Simulation summary

LAK gives tetragonal VScCaSrO6 (I-4) (remark: doubtful) a hole mass (harmonic mean over directions) of 1.645 m_e. r²SCAN+D3(BJ) predicts that a two-dimensional (2D) nanosheet of monoclinic Mo2S3Se (Pm) (2 ML) has a hole mass (harmonic mean over directions) of 1.119 m_e. DFT-PBEsol predicts that rhombohedral NbTaLi2O6 (R3) has a hole mass (harmonic mean over directions) of 1.671 m_e. DFT-PBE predicts that monoclinic InAlSc3N5 (Cm) has a hole mass (harmonic mean over directions) of 0.504 m_e and an energy of mixing from Sc3In2N5 and Sc3Al2N5 in the C2/m structure of 21.32 meV/atom.